Computed values

r²SCAN gives CoB [Pnma] (+4.5% shear strain between [100] and [010]) (remark: doubtful: the average over energy may be far from the value at the Fermi level itself, and can even change the other way) a density of states within about 0.2 eV of the Fermi level of 0.183 states/eV per atom.
PBEsol predicts that ordered In0.5Al0.5P0.75Sb0.25 [R3m, #160] (-1% (11-20) biaxial strain) has a density of states within about 0.2 eV of the Fermi level of 0.092 states/eV per atom, an energy relative to the unstrained cell of 1.928 meV/atom and a mean in-plane stress, positive in tension of -1.202 GPa.